{"formula": "o-HfO₂", "sg": "Pca2₁", "case": "carbon dopant on an oxygen site (C_O), charge +3, spin 1/2, on the O site with 4 Hf at a mean 2.18 Å, about C1 symmetry, nucleus: Hf with 7 O at 2.03 to 2.28 Å, 4.77 Å from the atom with the most spin", "xc": "r²SCAN on HSE06 geometries", "remark": "the electron may be partly the host's own; the isotropic part lacks core polarization", "isotropic component of the ¹⁷⁷Hf hyperfine tensor [MHz]": 12.7, "dipolar ¹⁷⁷Hf hyperfine coupling constant T (A∥ = a_iso + 2T) [MHz]": 0.66}